| Compound | Case | Functional | Remark | Result |
|---|---|---|---|---|
| the reaction TiF4* + AlCl3* → AlCl3F* + TiF3* on Al-terminated Al3Ti(110) | - | r²SCAN+rVV10//rev-vdW-DF2 | this method puts whole depositions too far uphill; may include the slab's own magnetism | Δ$_{r}$E for separately adsorbed species 0.81 eV |
| disordered RuO$_{2}$ adlayer on Ru(0001) with surface OH coverage of 3.8 per nm² (model of native RuOx on Ru) | reaction O-H* + Hf(NMe2)4 → O-Hf(NMe2)3* + HNMe2 (Hf(NMe2)4 = tetrakis(dimethylamido)hafnium) at a full inhibitor layer of aniline (bound by aniline + OH* → C6H6N* + H2O; 3.8 per nm²), less one molecule per cell,, 1.57 nm² cell | rev-vdW-DF2//r²SCAN+rVV10 | not checked against measurements; its electronic state is in doubt; one patch of a glass that a learned potential made | reaction energy to the adsorbed products, relative to the separated reactants -1.09 eV; reaction energy to the fully separated products, referenced to the separated reactants -0.84 eV |
| clean W(110) surface | reaction Hf(MeCp)2Me(OMe) → Hf(MeCp)2(OMe)* + Me* (Hf(MeCp)2Me(OMe) = methoxo(methyl)bis(methylcyclopentadienyl)hafnium), 1.13 nm² cell | RPBE//r²SCAN+rVV10 | not checked against measurements | reaction energy with the products still adsorbed and the surface annealed, referenced to the separated reactants -0.85 eV |
| the reaction cyclo[CCH2CH2CHCHCH2CH2CH]* → cyclo[CCH2CH2CHCHCHCH2CH]* + H* on Rh(211) | - | r²SCAN+rVV10//rev-vdW-DF2 | not checked against measurements; the slab's lower magnetic state isn't used | Δ$_{r}$E for separately adsorbed species -0.32 eV |
| hydroxylated monoclinic ZrO$_{2}$ ($\bar{1}$11) surface with a bridging OH density of 4.5 nm⁻² | reaction O-[C4H12NSi]* + Zr(NMe2)4 → O-Zr(NMe2)3* + [C4H12NSi]NMe2* (Zr(NMe2)4 = tetrakis(dimethylamido)zirconium) at a full inhibitor layer of bis(dimethylamino)dimethylsilane (bound by SiMe2(NMe2)2 + H* → SiC4H12N* + C2H7N; 2.3 per nm²), less one molecule per cell,, 1.33 nm² cell | r²SCAN+rVV10 | not checked against measurements; other bonds change too | reaction energy to the adsorbed products, relative to the separated reactants 0.38 eV |
| the reaction CH2NH2* → CHNH2* + H* on Si-terminated ZrSi2(021) (axes c < a < b) | - | r²SCAN+rVV10//rev-vdW-DF2 | not checked against measurements | Δ$_{r}$E for separately adsorbed species 0.26 eV |
| methylated amorphous SiO$_{2}$ with 2.8 Si-CH$_{3}$/nm² and 1.4 OH/nm² (model of SiOCH) | reaction O-H* + AlHMe2 → O-AlHMe* + CH4 (AlHMe2 = hydridodimethylaluminium), 1.45 nm² cell | HSE06-D3(BJ)//r²SCAN+rVV10 | not checked against measurements; one patch of a glass that a learned potential made; the slab may have a lower form | reaction energy to the adsorbed products, relative to the separated reactants -2.28 eV; reaction energy to the fully separated products, referenced to the separated reactants -2.07 eV; desorption energy E$_{des}$ of the gas-phase product 0.21 eV |
| Si(111) whose top-layer Si atoms each carry one H | etch step (*Si)3SiCl + HCl(g) → (*Si)2SiCl2 + *SiH (HCl breaking the Si-Si back bond), 1.15 nm² cell | HSE06-D3(BJ)//r²SCAN+rVV10 | not checked against measurements; other bonds change too | reaction energy referenced to the separated reactants 0.26 eV |
| HCl(ads) → Cl(ads) + H(ads) on Mo(110) with 8.9 Cl atoms per nm² preadsorbed | 1.12 nm² cell | optB88-vdW//rev-vdW-DF2 | not checked against measurements; the layer rearranges into a higher form than its reference, and a lower one may exist | Δ$_{r}$E for separately adsorbed species -0.49 eV |
| SiHF* → SiH* + F* on Ir(211) | - | rev-vdW-DF2 | not checked against measurements | Δ$_{r}$E for separately adsorbed species -0.05 eV |
| SiH$_{2}$F* → SiHF* + H* on Si/Ti-terminated Ti$_{5}$Si$_{3}$(0001) | - | optB88-vdW//rev-vdW-DF2 | not checked against measurements; the program warned about an electronic state | Δ$_{r}$E for separately adsorbed species -0.68 eV |
| AlClF$_{2}$(ads) → AlF$_{2}$(ads) + Cl(ads) on Al-terminated Al$_{3}$Ta(110) | - | rev-vdW-DF2 | this method puts whole depositions too far uphill | Δ$_{r}$E for separately adsorbed species 0.69 eV |
| the reaction cyclo[CCCHCHCH]* → CCHCHCHC* on Si-terminated C49-TiSi2(021) (axes a < c < b) | - | RPBE//rev-vdW-DF2 | not checked against measurements | Δ$_{r}$E for separately adsorbed species 0.23 eV |
| C$_{2}$H$_{4}$* → 2 CH$_{2}$* on the Si-terminated TiSi(210) surface (b < c < a) | - | rev-vdW-DF2 | not checked against measurements | Δ$_{r}$E for separately adsorbed species -0.31 eV |
| decomposition of adsorbed CH$_{2}$CHCHCCHCH to adsorbed CHCHCCHCH and adsorbed CH$_{2}$ on the Cu(111) surface | - | optB88-vdW//rev-vdW-DF2 | not checked against measurements | Δ$_{r}$E for separately adsorbed species 1.45 eV |
| the reaction CH3NH* → CH2NH* + H* on Ni(111) | - | r²SCAN+rVV10//rev-vdW-DF2 | not checked against measurements | Δ$_{r}$E for separately adsorbed species -0.02 eV |